Simulation summary

crystal	space group	functional	result
LaMnS3	Pnma, No. 62	r2SCAN	E_form -1.7 eV per atom
Al4SnO7	Pmn21, No. 31	r2SCAN	electron effective mass m_e* along the c direction 0.63 m_e; electron effective mass along a 0.65 m_e; electron effective mass m_e* along the b direction 0.72 m_e
CeCm4N5	R-3m, No. 166	r2SCAN	plasma energy ħω_p 1.99 eV; rms band velocity at the Fermi level 3.63 ×10⁵ m/s; ρ_0λ product 55.8 ×10⁻¹⁶ Ω m²; lowest free-carrier plasma energy 1.09 eV; maximum plasma energy ħω_p 2.31 eV; best-axis ρλ 41.0 ×10⁻¹⁶ Ω m²
CaMgAu2Al2	P-3m1	r2SCAN	DOS at the Fermi level 0.33 per eV per atom